Computed values

V3S4 (#176), face: (0 0 1); DFT (PBEsol); Wulff-averaged surface energy: 0.85 J m⁻²; surface area fraction of the dominant form on the equilibrium crystal shape: 71 %; equilibrium morphology flatness: 1; elongation of the equilibrium crystal shape: 1.05; Wadell sphericity of the Wulff polyhedron: 0.94; E_form (5 nm NP): -1.031 eV/atom
Li2SrI4 (Pnma); r²SCAN+rVV10 (remark: with most of the surface rearranged); Wulff-averaged surface energy: 0.23 J m⁻²; surface area fraction of the dominant form on the equilibrium crystal shape: 42 %; equilibrium morphology flatness: 1; elongation of the equilibrium crystal shape: 1.508; Wadell sphericity of the Wulff polyhedron: 0.91; E_form (5 nm NP): -1.529 eV/atom